Relaxed structures from a DFT study of Ni on Ga's site at the As core of the 30° Shockley partial in GaAs (F-43m)

They can include metastable forms and reference structures, such as a clean host or a free molecule. Learned potentials proposed many of the starting structures, and made any amorphous part.

The defect in the dipole's cell (As288Ga287Ni, charge -2, net moment 1 μB), relaxed in r2SCAN:
576
Lattice="21.4436 -19.6645 0.9696 20.3312 19.6645 -0.8532 0 0 16.0337" pbc="T T T"
As 12.492 9.405 -0.358
Ga 28.724 10.24 -0.288
As 17.194 6.132 -0.183
As 24.152 6.124 -0.152
Ga 19.512 6.94 -0.151
Ga 26.458 6.944 -0.206
As 19.487 9.392 -0.163
As 26.428 9.393 -0.21
Ga 14.825 10.214 -0.232
Ga 21.802 10.206 -0.158
As 14.854 12.676 -0.205
As 21.912 2.852 -0.071
Ga 17.251 3.679 -0.118
Ga 24.216 3.673 -0.098
As 21.803 12.656 -0.122
Ga 17.186 13.488 -0.131
Ga 24.112 13.478 -0.149
As 24.133 15.918 -0.077
Ga 15.198 0.41 0.045
Ga 22.02 0.399 0.045
As 17.252 15.943 -0.046
Ga 19.587 16.777 -0.018
As 12.958 -0.447 0.126
Ga 26.859 -2.858 0.238
Ga 12.965 -2.902 0.275
As 29.294 -6.939 0.404
As 31.641 -3.584 0.395
Ga 10.723 -6.268 0.468
Ga 31.621 -6.068 0.496
As 10.736 -3.864 0.479
As 8.391 -6.996 0.595
Ga 6.088 -2.88 0.691
Ga 33.999 -2.806 0.861
As 6.225 -0.468 0.967
Ga 3.99 0.385 0.983
As 41.226 -0.426 1.102
Ga 38.941 0.41 1.161
As 4.262 2.844 1.229
As 34.162 -0.363 1.279
Ga 6.657 3.582 1.388
As 6.656 6.084 1.402
Ga 34.492 3.75 1.506
As 34.529 6.193 1.535
Ga 8.981 6.919 1.571
Ga 11.326 10.253 1.62
As 11.418 2.806 1.705
As 32.191 2.998 1.674
As 13.688 6.132 1.724
Ga 29.909 7.004 1.671
As 29.892 9.442 1.692
As 9.445 -0.482 1.762
Ga 13.718 3.67 1.797
Ga 27.679 3.683 1.85
As 27.623 6.138 1.79
Ga 16.011 6.945 1.805
As 16 9.403 1.786
As 22.964 9.392 1.842
Ga 18.324 10.214 1.838
Ga 25.273 10.215 1.803
As 25.27 12.661 1.834
As 18.429 2.857 1.91
As 25.382 2.857 1.91
Ga 20.74 3.671 1.92
As 20.679 6.124 1.862
Ga 22.991 6.94 1.853
As 18.34 12.67 1.875
Ga 20.66 13.49 1.893
As 23.217 -0.42 2.047
As 30.041 -0.406 1.954
Ga 11.686 0.361 2.043
Ga 25.517 0.404 2.009
As 20.712 15.942 1.977
Ga 23.033 16.78 1.96
As 16.269 -0.412 2.108
Ga 18.564 0.407 2.067
As 18.738 -16.79 2.211
Ga 21.058 -15.968 2.184
As 21.041 -3.687 2.189
Ga 16.395 -2.865 2.212
Ga 23.353 -2.872 2.192
As 21.116 -13.509 2.257
Ga 16.503 -12.668 2.313
Ga 23.443 -12.699 2.274
As 16.504 -10.218 2.333
As 23.456 -10.237 2.295
Ga 18.815 -9.407 2.292
Ga 25.782 -9.423 2.341
As 18.789 -6.953 2.272
As 25.769 -6.962 2.31
Ga 14.149 -6.145 2.346
Ga 21.101 -6.14 2.258
As 14.104 -3.695 2.297
As 28.051 -3.679 2.285
Ga 30.371 -2.82 2.321
Ga 28.093 -6.137 2.38
Ga 9.516 -2.873 2.375
Ga 32.17 0.657 2.376
As 30.45 -10.263 2.488
Ga 11.875 -9.426 2.463
As 11.856 -6.986 2.488
As 32.792 -6.933 2.536
Ga 7.237 -6.157 2.612
As 7.239 -3.729 2.658
Ni 7.519 0.407 2.725
Ga 35.134 -6.148 2.757
As 35.19 -3.69 2.843
Ga 37.548 -2.888 2.937
As 2.845 -0.427 2.983
Ga 0.57 0.411 3.035
As 37.79 -0.435 3.147
Ga 35.509 0.368 3.244
As 7.848 2.657 3.357
As 35.62 2.858 3.46
Ga 10.11 3.593 3.613
As 10.179 6.085 3.6
Ga 33.381 6.995 3.559
Ga 31.085 3.851 3.689
As 31.052 6.265 3.678
Ga 12.491 6.941 3.701
As 12.5 9.416 3.652
Ga 28.737 10.239 3.716
As 14.918 2.856 3.844
As 28.842 2.864 3.841
As 17.187 6.125 3.826
Ga 26.465 6.955 3.799
As 19.49 9.394 3.844
As 26.434 9.404 3.796
Ga 14.827 10.227 3.777
Ga 21.807 10.215 3.85
As 14.848 12.689 3.807
As 21.916 2.854 3.933
Ga 17.241 3.669 3.894
Ga 24.218 3.673 3.908
As 24.16 6.127 3.854
Ga 19.507 6.939 3.858
As 21.819 12.669 3.884
Ga 17.18 13.493 3.882
Ga 24.134 13.504 3.852
As 24.192 15.954 3.928
Ga 22.056 0.402 4.042
Ga 28.912 0.383 3.979
As 17.235 15.947 3.975
Ga 19.566 16.777 3.994
As 19.763 -0.418 4.061
As 26.626 -0.421 4.057
Ga 15.03 0.409 4.078
As 22.2 -16.79 4.18
Ga 17.585 -15.966 4.232
Ga 24.547 -15.982 4.197
As 17.572 -3.689 4.212
As 24.53 -3.694 4.221
Ga 19.873 -2.87 4.183
As 12.712 -0.429 4.172
As 17.645 -13.505 4.299
As 24.6 -13.515 4.277
Ga 19.96 -12.689 4.267
Ga 26.938 -12.702 4.343
As 19.97 -10.23 4.293
Ga 15.35 -9.407 4.348
Ga 22.289 -9.417 4.294
As 15.325 -6.96 4.334
As 22.267 -6.96 4.272
Ga 17.629 -6.14 4.277
Ga 24.588 -6.149 4.298
Ga 12.916 -2.873 4.29
Ga 26.847 -2.866 4.254
As 13.05 -10.235 4.433
As 26.956 -10.233 4.358
As 29.298 -6.933 4.411
As 31.659 -3.581 4.4
Ga 29.288 -9.41 4.464
Ga 10.66 -6.107 4.472
Ga 31.628 -6.065 4.502
As 10.608 -3.633 4.459
As 8.381 -6.982 4.595
Ga 6.164 -2.796 4.7
As 6.439 -0.348 4.676
Ga 34.04 -2.843 4.854
Ga 32.256 0.652 4.859
Ga 4.132 0.391 4.957
As 41.156 -0.424 5.129
Ga 38.872 0.413 5.203
As 4.28 2.866 5.218
Ga 6.656 3.669 5.24
As 34.378 -0.428 5.275
As 6.655 6.137 5.386
Ga 34.514 3.755 5.484
As 34.538 6.195 5.542
As 32.23 2.977 5.637
Ga 8.99 6.931 5.558
Ga 11.328 10.259 5.627
As 11.383 2.794 5.708
As 13.677 6.114 5.735
Ga 29.905 7.012 5.708
As 29.89 9.447 5.709
Ga 13.709 3.645 5.818
Ga 27.67 3.687 5.828
As 27.618 6.142 5.797
Ga 16.003 6.935 5.814
As 15.997 9.396 5.791
As 22.962 9.39 5.849
Ga 18.323 10.209 5.845
Ga 25.272 10.208 5.811
As 25.26 12.654 5.844
As 30.242 -0.349 5.948
As 18.435 2.857 5.915
As 25.375 2.857 5.919
Ga 20.744 3.671 5.926
As 20.681 6.124 5.868
Ga 22.993 6.939 5.857
As 18.343 12.665 5.879
Ga 20.664 13.49 5.895
Ga 23.037 16.786 5.943
Ga 18.584 0.406 6.038
Ga 25.48 0.403 6.047
As 20.718 15.943 5.975
As 16.294 -0.419 6.051
As 23.191 -0.424 6.074
As 18.722 -16.787 6.223
Ga 21.046 -15.964 6.19
As 21.038 -3.689 6.203
Ga 16.4 -2.871 6.203
Ga 23.349 -2.875 6.204
Ga 11.604 0.388 6.249
As 21.111 -13.505 6.265
Ga 16.51 -12.666 6.318
Ga 23.438 -12.689 6.275
As 16.507 -10.216 6.345
As 23.456 -10.228 6.302
Ga 18.817 -9.406 6.303
Ga 25.784 -9.414 6.349
As 18.788 -6.954 6.285
As 25.777 -6.952 6.318
Ga 14.156 -6.155 6.339
Ga 21.1 -6.142 6.27
As 14.11 -3.706 6.271
As 28.074 -3.659 6.29
Ga 30.4 -2.783 6.32
Ga 11.876 -9.43 6.434
As 11.858 -6.99 6.42
Ga 28.105 -6.122 6.387
As 30.453 -10.254 6.496
As 32.79 -6.928 6.548
Ga 7.227 -6.182 6.62
Ga 9.518 -2.989 6.599
As 7.213 -3.745 6.683
Ga 35.129 -6.144 6.778
As 35.175 -3.685 6.88
As 2.86 -0.415 6.92
Ga 7.29 0.417 6.867
Ga 37.527 -2.876 6.959
Ga 0.582 0.417 7
As 9.487 -0.598 7.229
As 37.706 -0.416 7.203
Ga 35.413 0.446 7.335
As 7.756 2.837 7.308
As 35.603 2.904 7.481
Ga 10.136 3.586 7.631
As 10.154 6.076 7.607
Ga 33.375 6.999 7.564
Ga 31.087 3.731 7.674
As 31.072 6.183 7.675
Ga 12.482 6.928 7.708
As 12.493 9.406 7.658
Ga 28.724 10.236 7.724
As 28.814 2.887 7.839
As 17.195 6.132 7.833
Ga 26.458 6.942 7.81
As 26.428 9.391 7.805
Ga 14.826 10.215 7.784
As 14.854 12.677 7.812
Ga 28.999 0.442 7.912
As 14.947 2.852 7.852
As 21.912 2.851 7.944
Ga 17.256 3.679 7.899
Ga 24.216 3.672 7.918
As 24.152 6.124 7.864
Ga 19.514 6.942 7.866
As 19.489 9.395 7.853
Ga 21.806 10.211 7.858
As 21.808 12.664 7.894
Ga 17.186 13.489 7.885
Ga 24.119 13.485 7.863
As 24.14 15.935 7.936
As 26.699 -0.409 8.033
As 17.25 15.944 7.972
Ga 19.584 16.778 7.997
As 12.956 -0.455 8.139
As 19.722 -0.417 8.078
Ga 15.202 0.41 8.062
Ga 22.022 0.398 8.061
As 22.203 -16.785 8.178
Ga 17.586 -15.96 8.248
Ga 24.544 -15.965 8.178
As 17.558 -3.686 8.222
As 24.54 -3.687 8.227
Ga 19.862 -2.869 8.193
As 17.644 -13.501 8.311
As 24.596 -13.505 8.279
Ga 19.959 -12.687 8.278
Ga 26.933 -12.7 8.345
As 19.974 -10.229 8.303
Ga 22.292 -9.415 8.304
As 15.312 -6.958 8.344
As 22.274 -6.958 8.281
Ga 17.618 -6.139 8.287
Ga 24.594 -6.143 8.306
Ga 12.98 -2.914 8.292
Ga 26.859 -2.858 8.254
As 13.029 -10.217 8.439
As 26.954 -10.232 8.369
Ga 15.34 -9.409 8.357
As 29.294 -6.934 8.422
As 31.642 -3.582 8.413
Ga 29.286 -9.411 8.472
Ga 10.728 -6.294 8.475
Ga 31.622 -6.065 8.514
As 10.749 -3.888 8.471
As 8.389 -6.997 8.598
Ga 6.106 -2.89 8.719
Ga 33.999 -2.804 8.879
As 6.144 -0.421 8.86
Ga 3.903 0.43 8.987
As 41.217 -0.423 9.122
Ga 38.933 0.411 9.182
As 4.226 2.877 9.231
As 34.162 -0.362 9.297
Ga 6.596 3.671 9.299
As 6.64 6.135 9.402
Ga 34.492 3.751 9.523
As 34.529 6.193 9.552
Ga 8.984 6.921 9.577
Ga 11.326 10.252 9.636
As 11.424 2.807 9.703
As 32.191 2.998 9.692
As 13.687 6.128 9.739
Ga 29.91 7.001 9.685
As 29.893 9.438 9.703
As 9.57 -0.617 9.76
Ga 13.736 3.668 9.816
As 27.623 6.136 9.805
Ga 16.012 6.943 9.823
As 15.999 9.401 9.802
Ga 25.273 10.207 9.819
As 25.265 12.655 9.848
As 18.433 2.856 9.927
As 25.382 2.856 9.926
Ga 20.743 3.671 9.937
Ga 27.679 3.681 9.866
As 20.68 6.123 9.878
Ga 22.992 6.939 9.869
As 22.963 9.39 9.859
Ga 18.324 10.213 9.855
As 18.34 12.669 9.892
Ga 20.661 13.489 9.91
As 30.041 -0.406 9.971
Ga 25.518 0.403 10.025
As 20.711 15.943 9.993
Ga 23.031 16.774 9.973
As 16.275 -0.416 10.122
As 23.218 -0.421 10.063
Ga 11.757 0.389 10.078
Ga 18.571 0.406 10.082
As 18.735 -16.788 10.229
Ga 21.053 -15.963 10.197
As 21.042 -3.688 10.206
Ga 16.404 -2.869 10.227
Ga 23.354 -2.873 10.21
As 21.113 -13.506 10.274
Ga 16.504 -12.669 10.33
Ga 23.438 -12.693 10.287
As 23.454 -10.233 10.314
Ga 18.816 -9.408 10.309
As 18.79 -6.955 10.289
As 25.768 -6.959 10.329
Ga 21.102 -6.142 10.276
As 14.113 -3.704 10.312
As 28.05 -3.678 10.303
Ga 30.371 -2.819 10.339
As 16.505 -10.219 10.35
Ga 25.78 -9.419 10.36
Ga 14.155 -6.155 10.361
Ga 28.093 -6.135 10.399
Ga 9.554 -3.004 10.407
Ga 32.169 0.657 10.394
As 30.449 -10.262 10.505
Ga 11.878 -9.436 10.477
As 11.862 -6.997 10.5
As 32.791 -6.934 10.554
Ga 7.238 -6.193 10.623
As 7.249 -3.754 10.672
Ga 35.133 -6.149 10.774
Ga 7.48 0.404 10.763
As 35.188 -3.691 10.86
Ga 37.546 -2.889 10.955
As 2.831 -0.428 10.999
Ga 0.552 0.414 11.058
As 37.787 -0.435 11.168
Ga 35.507 0.368 11.264
As 7.797 2.817 11.303
As 35.62 2.859 11.478
Ga 10.17 3.573 11.638
As 10.163 6.065 11.617
Ga 33.381 6.996 11.577
Ga 31.085 3.851 11.706
As 31.051 6.266 11.695
Ga 12.488 6.925 11.719
As 12.492 9.403 11.668
Ga 28.74 10.227 11.729
As 17.188 6.124 11.843
Ga 26.465 6.952 11.815
As 26.434 9.4 11.812
Ga 14.823 10.219 11.794
As 14.845 12.683 11.823
As 14.925 2.853 11.864
As 28.841 2.864 11.858
Ga 17.248 3.669 11.911
Ga 24.218 3.672 11.925
As 24.16 6.125 11.871
Ga 19.509 6.938 11.875
As 19.489 9.393 11.861
Ga 21.807 10.212 11.868
As 21.818 12.666 11.901
Ga 17.178 13.488 11.899
Ga 24.134 13.489 11.873
As 24.182 15.942 11.944
Ga 28.911 0.383 11.996
As 21.917 2.853 11.951
As 17.233 15.944 11.991
Ga 19.564 16.774 12.012
As 19.766 -0.419 12.077
As 26.626 -0.421 12.074
Ga 15.051 0.406 12.096
Ga 22.058 0.402 12.058
As 22.192 -16.787 12.197
Ga 24.53 -15.967 12.216
As 17.575 -3.69 12.23
As 24.53 -3.694 12.239
Ga 19.875 -2.871 12.2
As 12.734 -0.436 12.197
Ga 17.585 -15.965 12.252
As 17.645 -13.505 12.318
As 24.592 -13.507 12.298
Ga 19.959 -12.689 12.288
As 19.969 -10.23 12.312
Ga 22.289 -9.418 12.315
As 22.267 -6.961 12.292
Ga 17.63 -6.142 12.294
Ga 24.588 -6.149 12.319
Ga 12.934 -2.884 12.305
Ga 26.846 -2.866 12.272
Ga 26.928 -12.701 12.37
As 26.954 -10.233 12.379
Ga 15.351 -9.409 12.366
As 15.326 -6.962 12.353
As 29.298 -6.936 12.429
As 31.657 -3.583 12.417
As 13.049 -10.234 12.452
Ga 29.287 -9.413 12.484
Ga 10.673 -6.137 12.492
Ga 31.627 -6.067 12.519
As 10.634 -3.667 12.498
As 8.387 -6.996 12.61
Ga 6.174 -2.903 12.731
As 6.416 -0.448 12.837
Ga 34.039 -2.844 12.872
Ga 32.254 0.653 12.876
Ga 4.098 0.397 12.965
As 41.156 -0.426 13.154
Ga 38.871 0.413 13.223
As 4.26 2.858 13.236
As 34.376 -0.429 13.293
Ga 6.619 3.647 13.329
As 6.653 6.119 13.405
Ga 34.513 3.756 13.503
As 34.537 6.197 13.561
Ga 8.99 6.916 13.589
Ga 11.325 10.252 13.645
As 11.385 2.785 13.738
As 32.229 2.978 13.655
Ga 29.904 7.013 13.726
As 29.89 9.448 13.729
Ga 13.714 3.645 13.835
Ga 27.67 3.687 13.845
As 13.675 6.112 13.754
As 27.618 6.142 13.815
Ga 16.003 6.934 13.831
As 15.996 9.394 13.808
Ga 25.271 10.203 13.829
As 18.437 2.857 13.933
As 25.375 2.857 13.937
Ga 20.746 3.67 13.944
As 20.681 6.123 13.885
Ga 22.993 6.937 13.874
As 22.961 9.387 13.867
Ga 18.322 10.208 13.862
As 25.261 12.647 13.865
As 18.342 12.663 13.896
Ga 20.663 13.487 13.914
As 30.241 -0.349 13.965
As 20.717 15.941 13.99
Ga 23.039 16.778 13.971
As 16.301 -0.42 14.071
As 23.191 -0.423 14.092
Ga 18.589 0.406 14.054
Ga 25.48 0.403 14.064
As 18.724 -16.788 14.243
Ga 21.048 -15.965 14.217
As 21.038 -3.688 14.222
Ga 16.402 -2.871 14.221
Ga 23.348 -2.874 14.222
As 21.111 -13.506 14.286
Ga 16.509 -12.665 14.337
Ga 23.438 -12.692 14.306
As 23.457 -10.231 14.324
Ga 18.815 -9.406 14.322
As 18.787 -6.953 14.304
As 25.778 -6.957 14.338
Ga 21.099 -6.142 14.289
As 14.113 -3.705 14.295
As 28.073 -3.66 14.307
Ga 30.399 -2.783 14.337
Ga 11.603 0.37 14.263
As 16.505 -10.215 14.364
Ga 25.786 -9.421 14.375
Ga 14.156 -6.154 14.357
Ga 28.104 -6.124 14.405
As 30.451 -10.266 14.513
Ga 11.876 -9.43 14.456
As 11.86 -6.991 14.452
As 32.788 -6.934 14.565
Ga 7.235 -6.208 14.641
Ga 9.524 -2.99 14.62
As 7.229 -3.782 14.717
Ga 35.128 -6.148 14.795
As 35.174 -3.688 14.896
As 2.886 -0.426 14.948
Ga 37.527 -2.878 14.976
Ga 0.602 0.411 15.017
Ga 7.332 0.377 15.009
As 9.53 -0.617 15.232
As 37.705 -0.418 15.221
Ga 35.413 0.445 15.352
As 7.762 2.809 15.352
As 35.603 2.904 15.498
As 10.153 6.068 15.633
Ga 33.374 7.001 15.584
Ga 10.143 3.575 15.673
Ga 31.086 3.733 15.692
As 31.071 6.185 15.694
Ga 12.479 6.927 15.729
Ga 28.998 0.443 15.929
As 14.943 2.853 15.872
As 28.814 2.888 15.856
As 19.72 -0.415 16.097
As 26.698 -0.409 16.05
As 22.211 -16.792 16.2
Ga 24.558 -15.985 16.236
As 17.556 -3.683 16.242
As 24.54 -3.686 16.244
Ga 19.86 -2.867 16.211
Ga 17.586 -15.96 16.267
As 17.644 -13.501 16.329
As 24.604 -13.52 16.302
Ga 19.959 -12.687 16.298
As 19.973 -10.229 16.321
Ga 22.292 -9.416 16.323
As 22.273 -6.958 16.298
Ga 17.616 -6.137 16.305
Ga 24.594 -6.143 16.323
Ga 26.946 -12.73 16.39
As 26.959 -10.252 16.389
Ga 15.338 -9.406 16.376
As 15.309 -6.955 16.365
As 13.028 -10.214 16.461
Ga 29.286 -9.417 16.491
